Relaxed structures from a DFT study of Ag on Y's site in YAl3N4 (Cm)

They can include metastable forms and reference structures, such as a clean host or a free molecule. Learned potentials proposed many of the starting structures, and made any amorphous part.

A periodic cell (AgAl54N72Y17, charge -1, atomic moments summing to 0.8 μB), relaxed in r2SCAN:
144
Lattice="-6.4205 -3.2708 -10.0826 -5.9223 -11.4476 0.0128 -11.8446 6.5415 0.0256" pbc="T T T"
N -12.184 -9.93 -8.783
N -18.114 -1.502 -8.765
N -18.073 -8.157 -8.72
N -12.188 -6.582 -8.745
N -18.101 -4.855 -8.738
N -12.203 -3.277 -8.738
N -12.183 0.007 -8.728
N -12.157 -13.23 -8.649
N -15.43 -9.82 -8.607
N -21.266 -8.169 -8.554
N -9.529 -8.185 -8.629
N -15.435 -6.527 -8.608
N -21.354 -4.93 -8.595
N -9.533 -4.901 -8.619
N -15.452 -3.236 -8.61
N -9.527 -1.643 -8.618
N -15.436 0.044 -8.605
N -18.084 1.799 -8.633
Al -10.487 -9.851 -8.016
Al -16.38 -8.173 -7.98
Al -22.289 -6.609 -7.951
Al -10.485 -6.548 -8.002
Al -16.404 -4.88 -7.985
Al -10.498 -3.271 -7.996
Al -16.419 -1.574 -7.997
Al -10.476 -0.004 -7.991
Al -16.372 1.722 -7.962
Al -13.651 -9.858 -7.648
Al -19.543 -8.161 -7.596
Al -13.67 -6.554 -7.635
Al -19.58 -4.888 -7.621
Al -7.765 -4.83 -7.636
Al -13.681 -3.261 -7.624
Al -7.759 -1.705 -7.637
Al -19.587 -1.587 -7.637
Al -13.667 0.019 -7.62
N -13.527 -11.488 -6.66
N -13.535 -8.206 -6.667
N -7.619 -6.495 -6.673
N -19.456 -3.234 -6.658
N -19.432 -6.516 -6.628
N -13.556 -4.913 -6.647
N -7.662 -3.267 -6.568
N -13.551 -1.623 -6.635
N -13.514 1.647 -6.626
N -11.048 -9.821 -6.143
N -16.949 -8.168 -6.106
N -11.049 -6.541 -6.128
N -16.962 -4.882 -6.116
N -11.071 -3.27 -6.128
N -16.98 -1.607 -6.13
N -5.094 -1.647 -6.104
N -11.03 -0.002 -6.115
N -16.943 1.654 -6.076
Al -11.918 -11.467 -5.618
Al -11.93 -8.185 -5.625
Al -17.837 -6.526 -5.587
Al -11.947 -4.909 -5.613
Al -6.014 -3.266 -5.593
Al -17.857 -3.247 -5.606
Al -11.941 -1.627 -5.605
Al -17.854 0.031 -5.605
Al -11.911 1.639 -5.597
Y -9.111 -9.797 -5.064
Y -9.111 -6.529 -5.051
Y -15.018 -8.177 -5.028
Y -20.925 -6.545 -5.007
Y -15.044 -4.899 -5.015
Y -9.167 -3.266 -4.997
Y -15.06 -1.624 -5.028
Y -9.089 -0.007 -5.044
Y -15.013 1.644 -5.011
N -8.985 -11.429 -3.722
N -8.992 -8.166 -3.703
N -14.912 -6.544 -3.681
N -8.99 -4.916 -3.672
N -14.91 -3.255 -3.681
N -8.984 -1.621 -3.669
N -14.902 0.001 -3.671
N -8.984 1.632 -3.693
N -14.898 3.274 -3.658
N -12.246 -8.173 -3.581
N -18.164 -6.535 -3.566
N -6.32 -6.532 -3.583
N -12.242 -4.903 -3.567
N -18.165 -3.254 -3.574
N -6.32 -3.268 -3.561
N -12.233 -1.633 -3.562
N -6.318 0.003 -3.585
N -12.234 1.638 -3.565
Al -7.284 -8.171 -2.956
Al -7.275 1.635 -2.953
Al -13.213 -6.536 -2.932
Al -19.12 -4.892 -2.908
Al -7.279 -4.902 -2.943
Al -13.213 -3.266 -2.929
Al -7.272 -1.629 -2.942
Al -13.197 0.001 -2.932
Al -13.191 3.281 -2.925
Al -10.474 -8.171 -2.591
Al -16.401 -6.515 -2.556
Al -10.475 -4.91 -2.569
Al -16.401 -3.284 -2.557
Al -4.547 -3.267 -2.591
Al -10.47 -1.624 -2.568
Al -16.391 0 -2.564
Al -4.527 0.007 -2.6
Al -10.466 1.646 -2.579
N -10.362 -9.798 -1.606
N -10.352 -6.544 -1.587
N -16.256 -4.899 -1.614
N -4.418 -4.901 -1.609
N -10.349 -3.269 -1.588
N -16.268 -1.627 -1.584
N -4.435 -1.632 -1.615
N -10.345 0.008 -1.59
N -10.346 3.273 -1.599
N -2.019 0.007 -1.169
N -7.845 -8.178 -1.087
N -13.772 -6.533 -1.066
N -7.844 -4.906 -1.073
N -13.773 -3.267 -1.065
N -7.845 -1.627 -1.072
N -13.762 0.007 -1.067
N -7.844 1.644 -1.083
N -13.759 3.283 -1.059
Al -8.728 -9.831 -0.584
Al -8.725 -6.554 -0.566
Al -8.729 -3.269 -0.563
Al -14.653 -1.63 -0.556
Al -2.802 -1.605 -0.593
Al -8.731 0.011 -0.566
Al -14.644 1.652 -0.557
Al -8.733 3.284 -0.572
Al -14.714 -4.898 -0.535
Ag -0.107 0.007 -0.076
Y -5.913 -8.374 -0.003
Y -11.85 -6.527 0.026
Y -5.909 -4.974 0.005
Y -11.85 -3.242 0.024
Y -5.911 -1.658 0.007
Y -11.837 0.083 0.021
Y -5.915 1.642 0.005
Y -11.827 3.484 0.015

A periodic cell (AgAl54N72Y17, charge +1, atomic moments summing to 2.4 μB), relaxed in r2SCAN:
144
Lattice="-6.4205 -3.2708 -10.0826 -5.9223 -11.4476 0.0128 -11.8446 6.5415 0.0256" pbc="T T T"
Y -12.333 -11.576 -10.06
Y -18.262 -9.805 -10.054
Y -18.25 0.129 -10.047
N -12.184 -9.894 -8.759
N -12.167 -13.238 -8.673
N -18.086 -8.164 -8.715
N -12.192 -6.571 -8.737
N -18.113 -4.875 -8.719
N -12.209 -3.281 -8.739
N -18.115 -1.554 -8.746
N -12.192 -0.004 -8.729
N -18.096 1.794 -8.663
N -15.438 -9.821 -8.609
N -21.283 -8.174 -8.566
N -9.528 -8.188 -8.625
N -15.44 -6.535 -8.61
N -21.369 -4.931 -8.593
N -9.528 -4.903 -8.629
N -15.453 -3.252 -8.612
N -9.526 -1.647 -8.63
N -15.452 0.031 -8.611
Al -10.483 -9.837 -8
Al -16.386 -8.175 -7.979
Al -22.263 -6.597 -7.956
Al -10.493 -6.557 -7.994
Al -16.405 -4.893 -7.982
Al -10.513 -3.276 -7.993
Al -16.411 -1.606 -7.99
Al -10.489 0.001 -7.99
Al -16.346 1.698 -7.975
Al -13.668 -9.841 -7.646
Al -19.543 -8.17 -7.585
Al -13.677 -6.553 -7.631
Al -19.589 -4.896 -7.606
Al -7.799 -4.844 -7.634
Al -13.687 -3.272 -7.624
Al -7.797 -1.701 -7.636
Al -19.599 -1.611 -7.632
Al -13.671 0.005 -7.616
N -13.528 -11.494 -6.682
N -13.545 -8.205 -6.651
N -7.614 -6.498 -6.694
N -19.462 -6.527 -6.606
N -13.563 -4.918 -6.637
N -7.664 -3.271 -6.594
N -19.474 -3.244 -6.631
N -13.562 -1.633 -6.635
N -13.535 1.636 -6.625
N -11.042 -9.824 -6.129
N -16.959 -8.175 -6.104
N -11.045 -6.547 -6.122
N -16.966 -4.894 -6.108
N -11.072 -3.276 -6.13
N -16.971 -1.618 -6.122
N -5.108 -1.645 -6.141
N -11.039 -0.008 -6.118
N -16.964 1.65 -6.125
Al -11.927 -11.46 -5.63
Al -11.932 -8.187 -5.616
Al -17.844 -6.536 -5.595
Al -11.947 -4.916 -5.611
Al -17.855 -3.254 -5.613
Al -6.025 -3.267 -5.61
Al -11.947 -1.635 -5.608
Al -17.855 0.016 -5.615
Al -11.924 1.631 -5.596
Y -9.103 -6.537 -5.053
Y -9.098 -0.002 -5.055
Y -9.116 -9.823 -5.028
Y -15.029 -8.163 -5.021
Y -20.951 -6.533 -4.985
Y -15.046 -4.907 -5.009
Y -9.169 -3.27 -5.003
Y -15.051 -1.647 -5.014
Y -15.037 1.634 -5.017
N -8.984 -8.176 -3.698
N -8.988 -4.922 -3.682
N -8.988 -1.617 -3.685
N -14.91 -0.007 -3.674
N -8.99 1.637 -3.699
N -14.896 3.271 -3.669
N -8.948 -11.444 -3.639
N -12.245 -8.176 -3.567
N -18.149 -6.546 -3.553
N -14.925 -6.533 -3.642
N -6.316 -6.534 -3.592
N -12.249 -4.91 -3.562
N -18.151 -3.258 -3.56
N -14.927 -3.281 -3.64
N -6.308 -3.266 -3.575
N -12.248 -1.644 -3.565
N -6.308 0 -3.589
N -12.238 1.63 -3.563
Al -7.278 -8.164 -2.953
Al -7.282 -1.633 -2.951
Al -7.284 1.637 -2.955
Al -13.205 -6.537 -2.92
Al -19.059 -4.902 -2.94
Al -7.279 -4.904 -2.948
Al -13.205 -3.278 -2.919
Al -13.202 -0.007 -2.934
Al -13.192 3.26 -2.928
Al -10.468 -8.174 -2.585
Al -16.421 -6.574 -2.562
Al -10.472 -4.916 -2.574
Al -4.541 -3.268 -2.59
Al -16.424 -3.235 -2.561
Al -10.473 -1.632 -2.576
Al -16.395 0.009 -2.565
Al -4.55 0.002 -2.589
Al -10.471 1.627 -2.581
N -10.329 -9.815 -1.591
N -10.346 -6.55 -1.587
N -16.283 -4.905 -1.582
N -4.416 -4.898 -1.607
N -10.348 -3.274 -1.598
N -16.281 -1.622 -1.568
N -4.404 -1.626 -1.6
N -10.347 -0.002 -1.594
N -10.357 3.259 -1.585
N -7.829 -8.174 -1.08
N -13.78 -6.53 -1.054
N -7.84 -4.906 -1.081
N -13.78 -3.28 -1.052
N -7.843 -1.632 -1.084
N -13.765 -0.004 -1.066
N -1.917 0.002 -1.126
N -7.847 1.64 -1.088
N -13.749 3.269 -1.057
Al -8.728 -9.789 -0.553
Al -8.725 -6.542 -0.565
Al -8.73 -3.272 -0.571
Al -2.803 -1.657 -0.562
Al -8.733 0.002 -0.57
Al -14.646 1.634 -0.552
Al -8.733 3.272 -0.566
Al -14.659 -4.903 -0.494
Al -14.652 -1.632 -0.549
Y -5.911 -4.953 0.005
Ag -17.783 -4.903 -0.027
Y -11.837 -3.252 0.026
Y -5.919 -1.657 0.005
Y -11.835 0.046 0.021
Y -5.92 1.633 0.002

A periodic cell (AgAl27N36Y8, charge +2), relaxed in HSE06 with forces of up to 0.15 eV/Å left:
72
Lattice="0 -9.8123 0 9.1326 0 5.0285 -8.6343 -4.9061 5.0669" pbc="T T T"
Y 0.043 -6.83 0.168
Y 0.044 -2.97 0.166
N 0.137 -4.901 1.108
N 0.213 -10.456 1.581
N 0.212 -9.188 1.571
Al 1.811 -4.904 2.001
Al 2.147 -8.304 2.139
Al 2.146 -1.508 2.143
Al -1.329 -4.904 2.287
Al -1.511 -11.302 2.517
Al -1.512 -8.325 2.514
N -1.115 -6.611 3.205
N -1.117 -3.202 3.212
N 4.762 -4.906 3.409
N 4.638 -8.174 3.469
N 4.639 -1.639 3.469
N -1.378 -9.812 3.644
N 1.277 -11.388 3.862
N 1.275 -8.235 3.857
N 1.302 -4.905 3.859
N -4.712 -9.811 4.011
N -4.575 -6.564 3.974
N 7.293 -6.581 4.024
N -4.577 -3.245 3.973
N 7.294 -3.227 4.023
Al 0.443 -6.553 4.356
Al 0.441 -3.259 4.36
Al -5.558 -11.476 4.465
Al 0.335 -9.812 4.545
Al 6.282 -8.174 4.473
Al -5.556 -8.146 4.467
Al -5.447 -4.906 4.504
Al 6.41 -4.904 4.474
Al 6.283 -1.636 4.474
Y -2.594 -6.574 4.966
Y 3.235 -4.907 5.012
Y -2.597 -3.243 4.969
Y 3.16 -11.425 5.102
Y 3.157 -8.199 5.099
Y -2.861 -9.814 5.239
N -2.529 -4.91 6.262
N -2.548 -11.531 6.45
N -2.548 -8.098 6.448
N 0.122 -6.545 6.425
N 3.353 -6.54 6.376
N 0.122 -3.269 6.427
N 3.354 -3.274 6.376
N -5.905 -11.499 6.494
N 5.993 -11.41 6.513
N 0.094 -9.812 6.547
N 3.271 -9.811 6.473
N 5.991 -8.214 6.513
N -5.903 -8.122 6.497
N -5.585 -4.906 6.534
N 6.014 -4.905 6.481
Al 5.05 -6.532 7.128
Al -0.855 -4.907 7.055
Al 5.05 -3.279 7.128
Al -0.825 -11.478 7.184
Al 4.974 -9.811 7.183
Al -0.825 -8.147 7.184
Al 1.874 -6.523 7.497
Al -3.869 -4.907 7.531
Al 1.875 -3.289 7.498
Al -4.014 -11.478 7.557
Al 1.797 -9.812 7.615
Al -4.013 -8.147 7.557
N 2.135 -4.906 8.47
N 1.893 -11.494 8.565
N 1.895 -8.13 8.566
N -1.664 -4.904 8.896
Ag 0.325 -4.894 9.423

A periodic cell (AgAl27N36Y8, charge +1, net moment 3 μB), relaxed in HSE06:
72
Lattice="0 -9.8123 0 9.1326 0 5.0285 -8.6343 -4.9061 5.0669" pbc="T T T"
N 0.148 -4.905 1.273
N 0.154 -8.307 1.357
N 0.154 -1.504 1.354
Al 1.901 -8.229 2.079
Al 1.847 -4.904 2.057
Al 1.899 -1.578 2.08
Al -1.38 -11.389 2.44
Al -1.382 -8.239 2.44
Al -1.327 -4.907 2.4
N -1.192 -6.566 3.374
N 4.711 -4.908 3.426
N -1.193 -3.249 3.375
N -1.251 -9.813 3.481
N 4.73 -8.186 3.45
N 4.727 -1.63 3.452
N 1.305 -8.185 3.935
N 1.291 -4.902 3.927
N 1.303 -1.62 3.933
N -4.651 -9.809 3.968
N -4.624 -6.527 3.991
N -4.625 -3.278 3.991
Al 0.418 -6.548 4.421
Al 0.416 -3.258 4.421
Al -5.528 -11.451 4.48
Al 0.388 -9.809 4.468
Al -5.526 -8.168 4.481
Al 6.328 -8.139 4.482
Al -5.509 -4.903 4.546
Al 6.334 -4.904 4.455
Al 6.327 -1.668 4.483
Y 3.221 -8.168 5.05
Y -2.665 -6.538 5.038
Y 3.212 -4.907 5.038
Y -2.666 -3.279 5.039
Y -8.618 -11.52 5.072
Y -2.741 -9.811 5.082
Y -8.617 -8.104 5.07
Y 3.217 -1.644 5.05
N -2.57 -11.471 6.394
N 3.333 -9.813 6.379
N -2.57 -8.155 6.395
N 3.336 -6.527 6.41
N -2.52 -4.908 6.416
N 3.336 -3.286 6.41
N -5.834 -11.466 6.52
N 0.096 -9.811 6.508
N -5.835 -8.154 6.52
N 6.007 -8.178 6.496
N 0.112 -6.549 6.486
N 6.015 -4.904 6.496
N 0.113 -3.26 6.486
N 6.008 -1.63 6.497
N -5.742 -4.904 6.55
Al -0.863 -11.442 7.138
Al 5.032 -9.812 7.13
Al -0.863 -8.18 7.138
Al 5.053 -6.525 7.143
Al -0.793 -4.904 7.099
Al 5.053 -3.283 7.142
Al 1.84 -13.045 7.487
Al -4.041 -11.46 7.514
Al 1.859 -9.814 7.501
Al -4.042 -8.168 7.515
Al 1.84 -6.583 7.487
Al -4.006 -4.909 7.523
N 1.983 -11.447 8.487
N 1.985 -8.182 8.486
N 1.998 -4.908 8.476
N -1.408 -11.442 9.016
N -1.409 -8.175 9.016
N -1.43 -4.902 8.97
Ag 0.475 -4.906 10.01

A periodic cell (AgAl27N36Y8, net moment 2 μB), relaxed in HSE06:
72
Lattice="0 -9.8123 0 9.1326 0 5.0285 -8.6343 -4.9061 5.0669" pbc="T T T"
N 0.14 -4.906 1.259
N 0.127 -8.317 1.381
N 0.126 -1.494 1.382
Al 1.861 -8.241 2.087
Al 1.833 -4.904 2.055
Al 1.86 -1.565 2.087
Al -1.322 -4.908 2.407
Al -1.368 -11.39 2.454
Al -1.367 -8.239 2.456
N 4.744 -8.192 3.449
N -1.2 -6.557 3.391
N 4.717 -4.908 3.424
N -1.201 -3.258 3.392
N 4.744 -1.625 3.447
N -1.257 -9.815 3.509
N 1.284 -4.903 3.926
N 1.302 -11.43 3.958
N -4.653 -9.809 3.973
N 1.303 -8.189 3.957
N -4.633 -6.529 3.978
N -4.632 -3.276 3.977
Al 0.409 -6.55 4.436
Al 0.408 -3.257 4.436
Al -5.533 -11.455 4.474
Al 0.387 -9.81 4.489
Al -5.532 -8.164 4.474
Al 6.348 -8.158 4.484
Al -5.564 -4.903 4.493
Al 6.343 -4.905 4.457
Al 6.348 -1.651 4.482
Y 3.23 -11.44 5.041
Y 3.227 -8.18 5.043
Y -2.68 -6.535 5.038
Y 3.211 -4.906 5.032
Y -2.681 -3.282 5.039
Y -8.61 -11.553 5.076
Y -2.749 -9.812 5.095
Y -8.611 -8.07 5.076
N -2.571 -11.474 6.4
N 3.34 -9.812 6.388
N -2.57 -8.154 6.4
N 3.355 -6.54 6.376
N -2.52 -4.908 6.407
N 3.355 -3.269 6.375
N -5.842 -11.467 6.524
N 0.093 -9.811 6.52
N -5.845 -8.151 6.524
N 6.013 -8.183 6.503
N 0.109 -6.552 6.478
N -5.752 -4.903 6.547
N 6.02 -4.905 6.494
N 0.11 -3.258 6.478
N 6.012 -1.625 6.502
Al -0.859 -11.45 7.14
Al 5.04 -9.809 7.134
Al -0.859 -8.173 7.14
Al 5.054 -6.532 7.129
Al -0.788 -4.904 7.117
Al 5.054 -3.277 7.128
Al -4.045 -11.466 7.518
Al 1.862 -9.813 7.507
Al -4.045 -8.162 7.516
Al 1.86 -6.548 7.482
Al -4.01 -4.908 7.51
Al 1.86 -3.266 7.48
N 1.981 -4.907 8.411
N 1.986 -11.453 8.478
N 1.986 -8.174 8.479
N -1.402 -11.447 9.019
N -1.403 -8.174 9.018
N -1.41 -4.904 8.968
Ag 0.555 -4.908 9.997

A periodic cell (AgAl27N36Y8, charge -2), relaxed in HSE06 with forces of up to 0.21 eV/Å left:
72
Lattice="0 -9.8123 0 9.1326 0 5.0285 -8.6343 -4.9061 5.0669" pbc="T T T"
N 0.136 -4.906 1.265
N 0.171 -8.199 1.39
N 0.172 -1.61 1.388
Al 1.825 -4.905 2.046
Al 1.846 -8.229 2.07
Al 1.847 -1.58 2.069
Al -1.307 -8.217 2.425
Al -1.308 -4.906 2.422
Al -1.306 -1.594 2.423
N 4.709 -8.16 3.434
N -1.212 -6.54 3.428
N 4.71 -4.907 3.434
N -1.21 -3.27 3.427
N 4.708 -1.655 3.434
N -1.228 -9.812 3.487
N 1.283 -4.904 3.934
N 1.302 -11.439 3.986
N -4.633 -9.809 3.966
N 1.302 -8.183 3.985
N -4.631 -6.541 3.975
N -4.628 -3.265 3.976
Al -5.524 -11.45 4.475
Al 0.399 -9.811 4.481
Al -5.526 -8.171 4.475
Al 6.344 -8.194 4.456
Al 0.397 -6.549 4.457
Al -5.585 -4.904 4.511
Al 6.341 -4.905 4.459
Al 0.398 -3.26 4.457
Al 6.344 -1.615 4.457
Y 3.23 -8.179 5.04
Y -2.698 -6.546 5.039
Y 3.208 -4.904 5.04
Y -2.695 -3.269 5.039
Y 3.23 -1.632 5.041
Y -8.614 -11.568 5.06
Y -2.72 -9.814 5.066
Y -8.615 -8.055 5.061
N -2.568 -11.453 6.396
N 3.362 -9.811 6.382
N -2.568 -8.175 6.396
N 3.363 -6.544 6.368
N -2.552 -4.908 6.355
N 3.363 -3.267 6.37
N -5.813 -11.445 6.514
N 0.098 -9.811 6.527
N -5.812 -8.177 6.513
N 6.02 -8.176 6.51
N 0.1 -6.545 6.504
N 6.022 -4.904 6.501
N 0.102 -3.267 6.505
N 6.021 -1.631 6.508
N -5.737 -4.905 6.569
Al -0.863 -11.454 7.147
Al 5.067 -9.81 7.124
Al -0.864 -8.17 7.147
Al 5.06 -6.54 7.129
Al 5.059 -3.268 7.13
Al -0.857 -4.906 7.178
Al -4.05 -11.451 7.51
Al 1.881 -9.813 7.505
Al -4.05 -8.176 7.51
Al 1.875 -6.52 7.512
Al -3.988 -4.907 7.528
Al 1.874 -3.293 7.513
N 2.053 -4.907 8.416
N 2.014 -11.447 8.464
N 2.012 -8.178 8.464
N -1.566 -4.904 8.934
N -1.428 -11.445 9.011
N -1.429 -8.176 9.011
Ag 0.416 -4.905 9.969

A periodic cell (AgAl27N36Y8, charge -1, net moment 1 μB), relaxed in HSE06 with forces of up to 0.18 eV/Å left:
72
Lattice="0 -9.8123 0 9.1326 0 5.0285 -8.6343 -4.9061 5.0669" pbc="T T T"
N 0.14 -4.906 1.244
N 0.17 -8.302 1.396
N 0.172 -1.509 1.396
Al 1.83 -4.904 2.042
Al 1.881 -8.245 2.09
Al 1.882 -1.563 2.09
Al -1.341 -11.387 2.438
Al -1.342 -8.241 2.44
Al -1.314 -4.908 2.401
N 4.71 -8.17 3.434
N -1.186 -6.556 3.385
N 4.714 -4.908 3.421
N -1.186 -3.26 3.384
N 4.71 -1.648 3.434
N -1.239 -9.814 3.506
N 1.287 -4.903 3.921
N 1.307 -11.432 3.975
N -4.644 -9.808 3.971
N 1.306 -8.186 3.974
N -4.63 -6.538 3.974
N -4.63 -3.267 3.974
Al 6.339 -8.194 4.448
Al 0.41 -6.548 4.448
Al 0.41 -3.258 4.447
Al 6.339 -1.612 4.448
Al -5.529 -11.452 4.472
Al 0.397 -9.81 4.494
Al -5.529 -8.166 4.472
Al -5.578 -4.904 4.504
Al 6.342 -4.903 4.452
Y -2.68 -6.545 5.018
Y 3.214 -4.905 5.032
Y -2.679 -3.268 5.019
Y -8.614 -11.568 5.064
Y 3.234 -11.44 5.052
Y -2.736 -9.813 5.087
Y 3.231 -8.181 5.051
Y -8.613 -8.055 5.065
N -2.551 -4.907 6.344
N -2.569 -11.467 6.398
N 3.349 -9.811 6.396
N -2.568 -8.159 6.397
N 3.353 -6.535 6.38
N 3.353 -3.275 6.38
N -5.835 -11.458 6.516
N 0.092 -9.81 6.525
N -5.835 -8.163 6.516
N 6.017 -8.179 6.506
N 0.1 -6.54 6.488
N 6.023 -4.903 6.495
N 0.102 -3.267 6.488
N 6.018 -1.628 6.504
N -5.732 -4.904 6.563
Al -0.858 -11.457 7.143
Al 5.056 -9.81 7.129
Al -0.858 -8.164 7.143
Al 5.056 -6.535 7.128
Al -0.852 -4.904 7.149
Al 5.055 -3.272 7.128
Al -4.051 -11.46 7.509
Al 1.865 -9.814 7.51
Al -4.05 -8.169 7.508
Al 1.864 -6.518 7.51
Al -3.987 -4.909 7.515
Al 1.864 -3.298 7.51
N 1.993 -11.453 8.476
N 1.993 -8.175 8.476
N 2.01 -4.907 8.457
N -1.521 -4.902 8.93
N -1.414 -11.447 9.014
N -1.414 -8.17 9.015
Ag 0.395 -4.907 10.033

A periodic cell (AgAl27N36Y8, charge +1, net moment 1 μB), relaxed in HSE06 with forces of up to 0.43 eV/Å left:
72
Lattice="0 -9.8123 0 9.1326 0 5.0285 -8.6343 -4.9061 5.0669" pbc="T T T"
Y 0.043 -6.847 0.159
Y 0.044 -2.956 0.156
N 0.136 -4.902 1.107
N 0.179 -9.105 1.521
N 0.179 -0.714 1.524
Al 1.799 -4.903 2.006
Al 2.018 -8.34 2.133
Al 2.015 -1.469 2.134
Al -1.315 -4.906 2.287
Al -1.439 -11.282 2.49
Al -1.442 -8.346 2.489
N -1.098 -6.612 3.205
N -1.099 -3.203 3.21
N 4.748 -4.908 3.397
N 4.666 -8.174 3.47
N 4.667 -1.643 3.47
N -1.356 -9.813 3.656
N 1.29 -11.397 3.921
N 1.292 -8.224 3.918
N 1.307 -4.904 3.873
N -4.57 -13.055 3.979
N -4.712 -9.81 4.024
N -4.567 -6.565 3.98
N 7.291 -6.576 4.019
N 7.292 -3.231 4.018
Al 0.45 -6.556 4.374
Al 0.45 -3.253 4.378
Al -5.559 -11.48 4.48
Al 6.295 -8.18 4.474
Al -5.558 -8.141 4.48
Al -5.449 -4.905 4.519
Al 6.405 -4.904 4.464
Al 6.296 -1.629 4.474
Al 0.35 -9.811 4.555
Y -2.579 -6.579 4.957
Y 3.242 -4.906 5.019
Y -2.582 -3.237 4.959
Y 3.185 -11.415 5.092
Y 3.185 -8.21 5.092
Y -2.849 -9.815 5.232
N -2.543 -4.909 6.251
N -2.56 -11.532 6.447
N -2.562 -8.097 6.445
N 0.11 -6.544 6.427
N 3.359 -6.546 6.375
N 0.114 -3.269 6.43
N 3.359 -3.266 6.375
N -5.929 -11.513 6.507
N 6.008 -11.41 6.521
N 3.284 -9.812 6.479
N 6.006 -8.213 6.523
N -5.928 -8.106 6.509
N 6.017 -4.905 6.482
N 0.085 -9.811 6.563
N -5.615 -4.905 6.552
Al 5.058 -6.54 7.127
Al -0.868 -4.906 7.067
Al 5.058 -3.27 7.127
Al -0.835 -11.476 7.186
Al 4.992 -9.811 7.187
Al -0.837 -8.148 7.185
Al -4.046 -11.492 7.542
Al -4.047 -8.136 7.542
Al 1.877 -6.522 7.499
Al -3.888 -4.909 7.528
Al 1.877 -3.295 7.5
Al 1.803 -9.814 7.612
N 2.162 -4.909 8.449
N 1.904 -11.497 8.56
N 1.905 -8.132 8.56
N -1.667 -4.904 8.891
Ag 0.34 -4.901 9.4

A periodic cell (AgAl27N36Y8, charge +2), relaxed in DD-RSH-CAM with forces of up to 0.20 eV/Å left:
72
Lattice="0 -9.8123 0 9.1326 0 5.0285 -8.6343 -4.9061 5.0669" pbc="T T T"
Y 0.043 -6.819 0.158
Y 0.043 -2.981 0.156
N 0.131 -4.901 1.113
N 0.21 -10.447 1.59
N 0.21 -9.194 1.583
Al 1.805 -4.904 2.001
Al 2.145 -8.304 2.14
Al 2.143 -1.507 2.143
Al -1.329 -4.905 2.293
Al -1.512 -11.301 2.522
Al -1.513 -8.326 2.52
N -1.116 -6.613 3.213
N -1.119 -3.201 3.218
N 4.765 -4.906 3.416
N 4.645 -8.174 3.469
N 4.646 -1.639 3.469
N -1.376 -9.813 3.647
N 1.279 -11.389 3.864
N 1.277 -8.234 3.859
N 1.297 -4.905 3.856
N -4.712 -9.811 4.012
N -4.578 -6.565 3.972
N 7.292 -6.581 4.023
N -4.58 -3.244 3.971
N 7.292 -3.227 4.022
Al 0.441 -6.555 4.352
Al 0.44 -3.256 4.356
Al -5.56 -11.475 4.462
Al 0.338 -9.812 4.543
Al 6.286 -8.178 4.468
Al -5.558 -8.147 4.464
Al -5.45 -4.906 4.494
Al 6.408 -4.904 4.477
Al 6.287 -1.632 4.468
Y -2.601 -6.574 4.97
Y 3.229 -4.907 5.009
Y -2.604 -3.243 4.972
Y 3.164 -11.427 5.098
Y 3.162 -8.198 5.096
Y -2.86 -9.814 5.236
N -2.531 -4.91 6.261
N -2.548 -11.527 6.449
N -2.548 -8.102 6.448
N 0.119 -6.544 6.432
N 3.355 -6.541 6.371
N 0.12 -3.27 6.434
N 3.355 -3.273 6.371
N -5.911 -11.499 6.493
N 5.994 -11.408 6.518
N 3.273 -9.812 6.469
N 5.992 -8.216 6.518
N -5.911 -8.122 6.496
N -5.588 -4.906 6.539
N 6.015 -4.905 6.488
N 0.096 -9.812 6.55
Al 5.046 -6.533 7.127
Al -0.86 -4.907 7.053
Al 5.046 -3.279 7.127
Al -0.827 -11.478 7.181
Al 4.971 -9.811 7.185
Al -0.827 -8.147 7.181
Al 1.881 -6.523 7.495
Al -3.866 -4.907 7.531
Al 1.881 -3.29 7.496
Al -4.002 -11.477 7.565
Al 1.803 -9.812 7.61
Al -4.001 -8.147 7.564
N 2.141 -4.906 8.457
N 1.897 -11.494 8.562
N 1.898 -8.131 8.563
N -1.662 -4.904 8.89
Ag 0.332 -4.896 9.423

A periodic cell (AgAl27N36Y8, net moment 2 μB), relaxed in DD-RSH-CAM with forces of up to 0.15 eV/Å left:
72
Lattice="0 -9.8123 0 9.1326 0 5.0285 -8.6343 -4.9061 5.0669" pbc="T T T"
N 0.137 -4.907 1.258
N 0.124 -8.3 1.383
N 0.125 -1.513 1.383
Al 1.859 -8.243 2.089
Al 1.826 -4.906 2.056
Al 1.858 -1.572 2.089
Al -1.32 -4.904 2.409
Al -1.367 -11.387 2.454
Al -1.368 -8.234 2.452
N -1.207 -6.553 3.397
N 4.719 -4.906 3.428
N -1.204 -3.255 3.398
N -1.258 -9.809 3.506
N 4.736 -8.183 3.454
N 4.737 -1.627 3.452
N 1.284 -4.905 3.927
N -4.649 -9.809 3.972
N 1.295 -8.188 3.957
N -4.625 -6.537 3.976
N -4.627 -3.271 3.976
N 1.296 -1.623 3.958
Al 0.402 -6.55 4.431
Al 0.404 -3.26 4.432
Al -5.529 -11.453 4.469
Al 0.384 -9.813 4.48
Al -5.532 -8.167 4.469
Al 6.333 -8.149 4.488
Al -5.556 -4.906 4.473
Al 6.343 -4.904 4.455
Al 6.334 -1.66 4.487
Y 3.218 -11.441 5.042
Y 3.216 -8.186 5.041
Y -2.682 -6.528 5.046
Y 3.211 -4.903 5.032
Y -2.683 -3.281 5.044
Y -8.612 -11.55 5.07
Y -2.748 -9.818 5.09
Y -8.61 -8.077 5.072
N -2.569 -11.473 6.398
N 3.341 -9.812 6.386
N -2.57 -8.155 6.397
N 3.363 -6.545 6.366
N -2.52 -4.906 6.418
N 3.362 -3.267 6.369
N -5.844 -11.469 6.526
N 0.093 -9.81 6.521
N -5.843 -8.157 6.526
N 6.012 -8.182 6.505
N 0.11 -6.549 6.484
N 6.02 -4.903 6.496
N 0.11 -3.262 6.486
N 6.014 -1.626 6.503
N -5.756 -4.907 6.552
Al -0.861 -11.45 7.142
Al 5.036 -9.811 7.132
Al -0.862 -8.172 7.141
Al 5.053 -6.533 7.128
Al -0.787 -4.905 7.115
Al 5.053 -3.274 7.129
Al -4.039 -11.461 7.518
Al 1.871 -9.812 7.509
Al -4.038 -8.163 7.519
Al 1.877 -6.541 7.481
Al -4.009 -4.905 7.519
Al 1.875 -3.268 7.484
N 2.015 -4.905 8.394
N 1.992 -11.451 8.48
N 1.991 -8.171 8.478
N -1.406 -11.448 9.022
N -1.405 -8.171 9.022
N -1.45 -4.903 8.967
Ag 0.591 -4.909 9.995
